formula  space group  theory  volume per atom [Å3/atom]
Pd2CoNiSn8  I4/mmm  PBEsol  20.8